Computed values

Compound, Space group, Case, Theory, Remark, Result
Bi segregated at the Σ9 (221)[1-10] symmetric tilt grain boundary in fcc Cu, -, "one Cu atom replaced by solute per 0.77 nm² of GB, 0.5 Å from the boundary plane", DFT-r2SCAN, this method missed its lab check, segregation energy from a substitutional site in bulk Cu (negative if bound) -0.47 eV
"HfO2(-111) (monoclinic, clean surface)", -, "ordered monolayer of the alcohol C10H5F17O (R-OH → RO* + H*, R = 1H,1H,2H,2H-perfluorodecyl, H* on a surface anion), packing density 3.44 molecules/nm², 3 per supercell", rev-vdW-DF2, "protons moved, so the layer isn't quite the equation's product", number of gauche bonds in the tails 2 per cell; mean number of bonds to the surface 1 per molecule; mean bond length from the molecule's O to the surface's Hf 2.12 Å
aluminum arsenide (AlAs), -, "tantalum dopant on an aluminum site (Ta_Al), best-case growth conditions for incorporation, μ_Ta = -0.38 eV and μ_Al = -0.37 eV with the elemental standard states as zero", r2SCAN with HSE06 band edges, not checked against measurements, formation energy with Fermi level at valence band top (charge +2) 1.16 eV; formation energy with Fermi level at valence band top (charge +1) 1.72 eV; formation energy with Fermi level at valence band top (charge 0) 2.79 eV; formation energy with Fermi level at valence band top (charge -1) 5.12 eV; formation energy with Fermi level in mid gap 2.77 eV
α-quartz SiO2, P3221, C on Si's site, r2SCAN with HSE06 band edges + a polaron self-interaction correction, such peaks were too low in GaN, emission peak if radiative (electron capture at charge +1) 3.02 eV
surface reaction C2H4_ads → CH2CH_ads + H_ads on Mo(110) with 8.0 × 10¹⁴ cm⁻² of preadsorbed O, -, lateral cell area: 1.12 nm², optB88-vdW//rev-vdW-DF2, "the same calculation in rev-vdW-DF2 missed its lab check on clean surfaces' barriers; the layer rearranges into a higher form than its reference, and a lower one may exist", "activation barrier from the adsorbed reactant 0.83 eV; reverse activation barrier from the separately adsorbed products 0.63 eV; energy of the transition state less that on the clean surface, both relative to the gas 0.85 eV"
iridium (Ir), "Fm-3m, No. 225", "suspended 1 nm diameter [100]-oriented nanowire, 21-atom repeat unit", DFT-r2SCAN, -, share of the bulk's bonds lost in the ideal cut (bonds of up to 3.27 Å) 27 %; share of undercoordinated atoms in the ideal cut 76 %
N2 adsorbed on Ru(0001) with an O precoverage of 11.8 nm⁻², -, lateral cell area: 1.02 nm², RPBE//rev-vdW-DF2, the same calculation in rev-vdW-DF2 missed its lab check on clean surfaces, adsorption energy (negative if bound) 0.25 eV; change in adsorption energy from the clean surface (positive if weaker) 0.55 eV
amorphous InGaZnO4 (cooled at 3 K/ps), -, "O atom (bonded to 2 In and 2 Zn; 3.64 Å from the defect) at interstitial H (charge -1; as a hydroxyl; nearest metals Zn at 2.3 Å, Zn at 2.5 Å, In at 2.6 Å, In at 2.6 Å and Ga at 3.0 Å)", DFT-r2SCAN, "not checked against measurements; a learned potential made the glass; it may ionize in a larger cell; metals trap two of the electrons, and in HSE06 such forms are almost never as stable as charge +1; without the cell's charged background, about 0.2 eV higher per unit of positive charge; with the core hole its sign may differ", initial-state O 1s binding-energy shift (relative to its element's mean in the defect-free film) 0.21 eV; initial-state O 1s binding-energy shift (relative to the same atom without the defect) 0.26 eV
TiN(100) (clean surface), -, "full inhibitor layer of isopropanol (bound by iPrOH → C3H7O* + ½ H2), A = 1.78 nm², θ = 5.0 molecules nm⁻²", rev-vdW-DF2//r2SCAN+rVV10, r2SCAN+rVV10 missed its lab check on layers' densities and losses; its electronic state is in doubt, mean reaction energy per molecule -1.31 eV; reaction energy of putting back the most weakly held molecule -1.13 eV
amorphous indium gallium zinc oxide with an atomic ratio of In:Ga:Zn = 1:3:2, -, "mean spectrum of 32 random O atoms, pristine, broadened by 1 eV, energies aligned to the experimental peak of ZnO", r2SCAN with a full core hole, not checked against measurements; a learned potential made the glass, peak cross-section of the O K-edge absorption (the only peak) 1.00 Mb
amorphous Al2O3 with 7.2 OH per nm², -, "reaction O-H* + MoCl5 → O-MoCl4* + HCl at a full inhibitor layer of (dimethylamino)trimethylsilane (bound by SiMe3(NMe2) + H* → SiC3H9* + C2H7N; 2.7 per nm²), less one molecule per cell,, 1.11 nm² cell, gas at 10 Pa", transition-state theory on HSE06-D3(BJ)//r2SCAN+rVV10, not checked against measurements; one patch of a glass that a learned potential made; the slab has a lower form; with estimated vibrations, Arrhenius activation energy of the reaction from the adsorbed state (400 °C) 0.01 eV; log10 of the rate constant of the reaction from the adsorbed state in s⁻¹ (400 °C) 13.1; log10 of the reverse rate constant in s⁻¹ (400 °C) 10.8; log10 of the reaction probability per collision (400 °C) 0.0
CuAl, "C2/m, No. 12", "magnesium dopant on a copper site (Mg_Cu), Cu 2a site, β = 125°", DFT-r2SCAN, -, relaxation volume (240-site supercell) 11.6 Å³; distance from the defect atom to the nearest Cu atom 2.55 Å; Bader charge of the Mg defect atom 1.54 e
Si27C18O45H54 supercell representing low-k OSG (SiCOH) with 2 terminal methyls per 3 Si, -, "reaction Si-O + HCl → Si-Cl + H-O of one molecule with one Si-O bond, mean value for 3 representative bonds", PBE0-D3(BJ) on r2SCAN+rVV10 geometries, the same calculation in r2SCAN+rVV10 missed its lab check on reaction energies; the glass is a bond-switching model, "reaction energy (from the free gas and the empty glass, negative if favourable) 0.44 eV"
Σ29 (730)[001] symmetric tilt grain boundary in bcc Ta, -, -, r2SCAN + Landauer transport, this method missed its lab check, specific resistance 0.791 fΩ m²; mean electron reflection probability 58.1 %; Landauer conductance per area 0.7346 ×10¹⁵ S/m²
zinc-blende ZnS, F-43m, "Cu migration by the interstitial mechanism, path: the lowest for long-range travel, charge +1", DFT-PBEsol, not checked against measurements, migration barrier 0.47 eV; migration volume (positive if pressure raises the barrier) -1.6 Å³; slope of the migration barrier with tensile biaxial strain in the (001) plane (minimum over orientations) 5 meV/%; slope of the migration barrier with tensile biaxial strain in the (001) plane (maximum over orientations) 9 meV/%; slope of the migration barrier with tensile strain under uniaxial stress along [110] (minimum over orientations) -1 meV/%; slope of the migration barrier with tensile strain under uniaxial stress along [110] (maximum over orientations) 10 meV/%
H⁺ elimination from SiH(CF3)⁺ in vacuum to yield Si(CF3), -, -, ωB97M-V//ωB97X-D3(BJ), not checked against measurements, dissociation energy at 0 K 7.22 eV
"W (110), bare", -, "reaction HfCp(NMe2)3 → C11H22HfN3* + H* (by C-H scission; HfCp(NMe2)3 = (cyclopentadienyl)tris(dimethylamido)hafnium) at a full inhibitor layer of 1,2,4-triazole (bound by triazole → C2H3N3*; 2.7 per nm²), less one molecule per cell,, surface cell area 1.48 nm², p = 10 Pa", transition-state theory on rev-vdW-DF2//r2SCAN+rVV10, not checked against measurements; with estimated vibrations, Arrhenius activation energy of the reaction from the adsorbed state (250 °C) 0.52 eV; log10 of the rate constant of the reaction from the adsorbed state in s⁻¹ (250 °C) 8.1; log10 of the reverse rate constant in s⁻¹ (250 °C) 0.5; log10 of the reaction probability per collision (250 °C) 0.0
amorphous In2O3, -, "In atom (bonded to 5 O; 3.14 Å from the defect) at interstitial H (charge -1; as H on metal; nearest metals In at 1.9 Å, In at 2.0 Å, In at 2.9 Å, In at 3.1 Å and In at 3.1 Å)", DFT-r2SCAN, "such values missed their lab check, which had only other elements; a learned potential made the glass; usually not the lowest form at this charge", quadrupole coupling C_Q of ¹¹⁵In 140 MHz; field-gradient asymmetry η 0.46
asymmetric 21.8° grain boundary (1 -5 3)/(1 -17 5) (Σ21) in CsCl-type IrAl, -, -, r2SCAN + Landauer transport, this method missed its lab check on pure metals' clean boundaries; may not be converged, specific resistance 6.32 fΩ m²; mean electron reflection probability (incident from the (1 -5 3) grain) 66.2 %; mean electron reflection probability (incident from the (1 -17 5) grain) 66.8 %; Landauer conductance per area 0.1053 ×10¹⁵ S/m²
aqueous-phase Si-N cleavage by HF + HCl in Si(NHSiH3)2F-NHSiH3 (SiN cluster model), -, "3 additional explicit water molecules, 1 M preassociated etchant, associative pathway", r2SCAN-D4/SMD//B3LYP-D4, this method missed its lab check, "Gibbs energy of the third intermediate relative to the separated reactants (adduct, 25 °C) -48.1 kJ/mol; Gibbs energy of the fourth intermediate relative to the separated reactants (adduct, 25 °C) -33.1 kJ/mol; Gibbs energy of the fifth transition state relative to the separated reactants (2 H transfers, 25 °C) -24.5 kJ/mol; Gibbs energy of the fifth intermediate relative to the separated reactants (adduct, 25 °C) -72.0 kJ/mol; Gibbs energy of the sixth transition state relative to the separated reactants (Si-N breaks, 25 °C) -27.1 kJ/mol; Gibbs energy of the product complex relative to the separated reactants (25 °C) -74.9 kJ/mol"
cubic aluminum phosphide, -, "germanium dopant on an aluminum site (Ge_Al), 1E20 defects/cc, defect charge +1, free-carrier scattering off", PBEsol (partly with r2SCAN force constants) + T-matrix and Boltzmann transport, the same calculation in r2SCAN missed its lab check on dopants that give free carriers; the defect's scattering is probably a little low, lattice thermal conductivity at 200 K 81.3 W/(m K); lattice thermal conductivity at 400 K 41.1 W/(m K); lattice thermal conductivity at 600 K 27.4 W/(m K)
two-atom system of uncharged Te and Hg in free space, -, "lowest electronic state found, head-on collision, vs. center-of-mass energy", scalar-relativistic CCSD(T), not checked against measurements, distance of closest approach (at 1 eV) 2.206 Å; distance of closest approach (at 3 eV) 2.039 Å; distance of closest approach (at 10 eV) 1.806 Å; distance of closest approach (at 30 eV) 1.563 Å; distance of closest approach (at 100 eV) 1.286 Å; distance of closest approach (at 300 eV) 1.039 Å
self-trapped holes (a peroxide at charge +2) in amorphous In-Ga oxide (In:Ga = 3:1), -, "on atoms within a few Å of an O site at the top of the valence band, originally bonded to Ga at 2.03 Å, In at 2.08 Å, In at 2.08 Å", DFT-HSE06, "a learned potential made the glass; not checked against measurements, and a related check on crystals missed; one site in one model", transition level below conduction band (+2/0) 1.17 eV; transition level above valence band (+2/0) 1.08 eV
H-covered Si(111) with one adatom bound to each topmost Si, -, "etch step (*Si)GeH2(OH) → *Si(OH) + GeH2(g) (GeH2 leaving), 1.15 nm² slab model", r2SCAN+rVV10, this method missed its lab check on barriers; the products lie above the transition state; the saddle covers only part of the step, "activation barrier 1.21 eV; overall barrier (largest rise from any state to a later one, desorption included) 1.67 eV"